According to DFT (r2SCAN), L12 Ni3Ge in Pm-3m has a density of 9.37 g/cm3, an energy relative to the most stable decomposition products of -37 meV/atom, a cohesive energy (E_coh) of 4.70 eV per atom and a density of states at the Fermi level of 0.53 per eV per atom.
According to DFT (r2SCAN), In2Si2O7 in C2/m has a density of 5.01 g/cm3, an energy relative to the most stable decomposition products of -22 meV/atom and a cohesive energy (E_coh) of 5.60 eV per atom. As measured, it has a density of 5.112 g/cm³.
According to r²SCAN+rVV10, La6OsTe2 in P-62m, No. 189 has a density of 7.75 g/cm3, an energy relative to the most stable decomposition products of 25 meV/atom, a cohesive energy (E_coh) of 5.17 eV per atom and a density of states at the Fermi level of 0.72 per eV per atom.
At the DFT (r2SCAN) level, LaPa6TaO19 in P-6c2, No. 188 (ISPIN = 1) shows a density of 7.89 g/cm3 and a cohesive energy (E_coh) of 7.59 eV per atom.
At the r²SCAN+rVV10 level, Ta4C3P in P63/mmc, No. 194 shows a density of 13.51 g/cm3, an energy relative to the most stable decomposition products of 23 meV/atom, a cohesive energy (E_coh) of 8.28 eV per atom and a density of states at the Fermi level of 0.21 per eV per atom.
According to r²SCAN+rVV10, Ag2NOF7 in P21, No. 4 has a density of 4.34 g/cm3, an energy relative to the most stable decomposition products of 6 meV/atom and a cohesive energy (E_coh) of 2.85 eV per atom.
At the r²SCAN+rVV10 level, BaAgN in P42/mmc, No. 131 shows a density of 6.56 g/cm3, an energy relative to the most stable decomposition products of 221 meV/atom, a cohesive energy (E_coh) of 3.69 eV per atom and a density of states at the Fermi level of 0.08 per eV per atom.
At the DFT (r2SCAN) level, CaAuSn in F-43m, No. 216 shows a density of 7.57 g/cm3, an energy relative to the most stable decomposition products of 85 meV/atom, a cohesive energy (E_coh) of 3.62 eV per atom and a density of states at the Fermi level of 0.69 per eV per atom.
At the r²SCAN+U level, Cu3Ta7O19 in P63, No. 173 shows a density of 8.60 g/cm3 and an energy relative to the most stable decomposition products of 9 meV/atom.
At the r²SCAN+rVV10 level, BaGeSe2 in P1 shows a density of 5.24 g/cm3 and a cohesive energy (E_coh) of 4.21 eV per atom.
According to DFT (r2SCAN), NaNbTe2 in P63/mmc has a density of 6.04 g/cm3, an energy relative to the most stable decomposition products of 14 meV/atom and a cohesive energy (E_coh) of 3.78 eV per atom.
At the DFT (r2SCAN) level, Ta3W2B12 in R-3m, No. 166 shows a density of 11.50 g/cm3, an energy relative to the most stable decomposition products of 118 meV/atom, a cohesive energy (E_coh) of 7.16 eV per atom and a density of states at the Fermi level of 0.26 per eV per atom.